Calculated properties

Crystal, Symmetry, System, Method, Remark, Result
amorphous Ga-Zn mixed oxide with a molar Ga-to-Zn ratio of 1:5, -, "Zn atom (bonded to 4 O; 3.46 Å from the defect) at an O vacancy (charge 0; the missing O was bonded to 1 Ga and 3 Zn; nearest metals Zn at 1.4 Å, Zn at 1.8 Å, Zn at 1.9 Å, Ga at 3.0 Å and Zn at 3.4 Å)", LAK on r2SCAN geometries, such values missed their lab check; a learned potential made the glass; includes a lasting rearrangement of the glass, quadrupole coupling C_Q of ⁶⁷Zn 21.2 MHz
AlSb (space group F-43m) doped with 5.4×10²⁰ cm⁻³ Te occupying 3.12% of the Sb sublattice, -, "ordered neutral dopants, r2SCAN+rVV10 lattice parameters of the pristine host, spin-orbit coupling neglected", TASK on r2SCAN geometries, the same calculation in HSE06 missed its lab check; the sampled k-points may miss some valleys, Fermi level above the valence band edge 2.252 eV; optical effective mass of the electrons 0.408 m_e; unscreened plasma energy 1.34 eV
decomposition of adsorbed Mo(C6H6)(CO) to adsorbed Mo(CO) and adsorbed C6H6 on the Mo(110) surface, -, -, harmonic transition-state theory on RPBE//rev-vdW-DF2, "an adsorbate's ring lies on the surface, and has nearly left its metal; close to its periodic image, so may depend on the cell's size", log10 of the forward rate constant in s⁻¹ (200 °C) 6.0; log10 of the forward rate constant in s⁻¹ (300 °C) 7.3; log10 of the forward rate constant in s⁻¹ (400 °C) 8.2
bromine-terminated silicon (100) in the 2×1 reconstruction (one Br at each end of every dimer), -, "recoil ejection of SiBr from the surface, single trajectory, recoil energy 17.36 eV, whole SiBr group kicked along the outward surface normal, 3 Si–Si bonds to the surface, group's Si atom 2.10 Å below the topmost atom, 1.18 nm² cell, 0 K", r2SCAN molecular dynamics, -, kinetic energy of the SiBr along the normal (at 77.09 fs) 8.54 eV; kinetic energy of the SiBr along the normal (at 90.5 fs) 8.20 eV; kinetic energy of the SiBr along the normal (at 103.54 fs) 8.04 eV
AlN, -, "C_N-B_Al, charge +2, spin 1/2, about Cs symmetry, nucleus: Al with 4 N at 1.88 to 1.93 Å, 4.97 Å from the atom with the most spin, mean of 2 alike", DD-PBE0 on HSE06 geometries, "the sign means little, as η is near 1", quadrupole coupling eQVzz/h of ²⁷Al 2.38 MHz
Si on C's site near the interface of nitrided SiO2 on 4H-SiC(11-20), -, "2.1 Å into the 4H-SiC from interface 2, at a site bonded to 4 Si", r2SCAN, one site in one model; the same calculation in HSE06 missed its lab check, transition level above valence band of 4H-SiC (+1/0) 0.00 eV
BF3/hydroxylated wz-ZnO(0001) with a bridging OH coverage of 5.6 nm⁻², -, "intact molecule, surface coverage 0.92 nm^-2", r2SCAN+rVV10, the slab has an unscreened polarization field; a bond of the surface opens, deformation energy of the surface 1.42 eV; deformation energy of the adsorbate 2.54 eV; interaction energy of the deformed adsorbate and surface -6.39 eV; nonlocal dispersion term of the adsorption energy -0.18 eV; zero-point energy change on adsorption 0.03 eV; highest harmonic wavenumber of the adsorbate 1212 cm-1
hexagonal La2O3, P-3m1, "Y_La-Hf_La, lowest-energy structure taken separately for each charge", HSE06, the supercell may bias an open shell's anisotropy; not checked against measurements, change in formation energy at a hydrostatic volume change of -1.5% (charge 0) -53 meV; change in formation energy at a hydrostatic volume change of +1.5% (charge 0) 22 meV; change in formation energy at -2% biaxial strain in the (001) plane (charge 0) -412 meV; change in formation energy at -1% strain under uniaxial stress along [100] in the most favourable orientation (charge 0) -64 meV; change in formation energy at +1% strain under uniaxial stress along [100] in the most favourable orientation (charge 0) -20 meV
gas-phase reaction between WOCl4 and HBr yielding the addition product W(OH)BrCl4, -, -, CCSD(T)//ωB97X-D3(BJ), not checked against measurements, reaction enthalpy at 298 K 48.5 kJ/mol
"BCl3/monoclinic ZrO2(001) adsorption system, bare surface", -, "coverage 0.93 per nm², reacted: split into BCl2 (on O and Zr) and Cl (on Zr), 1 B-Cl bond opened", HSE06-D3//r2SCAN+rVV10, "not checked against measurements; the surface is metastable, as it has a lower form; other products may be lower", reactive adsorption energy from the gas (negative if exothermic) -4.83 eV
diffusion of the Ni vacancy in bulk Pnma NiSi, -, -, RPBE, the same calculation in r2SCAN missed its lab check, migration barrier 1.83 eV
Ir(Me-amd)(CO)2(g) + HCOOH(g) → Ir(HCOO)(CO)2(g) + HMe-amd(g), -, "HMe-amd: N,N'-dimethylacetamidine, Me-amd: N,N'-dimethylacetamidinate", PBE0-D3(BJ)//ωB97X-D3(BJ), the same calculation in ωB97M-V missed its lab check on activation energies; the saddle lies below the separated products, "activation enthalpy at 298 K (from separated reactants, singlet path) 17.3 kJ/mol"
outward diffusion of N at the Si/Ti-terminated TiSi(210) surface, -, "axes b < c < a, the most weakly bound atom of an adsorbed layer of 10.3 N atoms/nm² (10 per cell), with the others left on the surface, from its most stable site up to 2.15 Å deep to that on the surface", BEEF-vdW on rescaled rev-vdW-DF2 geometries, "not checked against measurements; the layer reconstructs the surface, and other reconstructions may be lower", overall barrier (without zero-point energy) 1.81 eV
gaseous CBr2I, -, name: dibromoiodomethyl radical, binary-encounter-Bethe (BEB) theory on G0W0 levels//ωB97X-D3(BJ), not checked against measurements, total electron-impact ionization cross section at 10 eV 0.213 Å²; total electron-impact ionization cross section at 12 eV 1.38 Å²; total electron-impact ionization cross section at 15 eV 4.02 Å²; total electron-impact ionization cross section at 20 eV 8.02 Å²; total electron-impact ionization cross section at 30 eV 12.8 Å²; total electron-impact ionization cross section at 50 eV 15.7 Å²
"silicon-rich a-SiN:H ([H] = 13 at.%, cell composition Si52N56H16)", -, "reaction Si-H + NH3 → Si-NH2 + H2 of one molecule with one Si-H bond, at one 1.48 Å bond picked as typical, with the attacked Si bonded to H at 1.48, N at 1.75, N at 1.76 and Si at 2.25 Å, and the leaving H to 1 Si", transition-state theory on r2SCAN+rVV10, not checked against measurements; the glass is a bond-switching model; may be several orders of magnitude too high; no tunnelling or back reaction, "log10 of the rate constant in s⁻¹ (once the molecule is beside the bond, 25 °C) -14.9; log10 of the rate per bond in s⁻¹ (in equilibrium with the gas at 1 bar, 25 °C) -17.0"
bare Ge(100) with asymmetric dimers in a p(2×2) arrangement, -, "reaction Si2Cl6 → SiCl3* + SiCl3* (dissociative adsorption; SiCl3 = trichlorosilyl), surface supercell of 1.28 nm²", rev-vdW-DF2//r2SCAN+rVV10, not checked against measurements, reaction energy (from the separated reactants to the product) -2.06 eV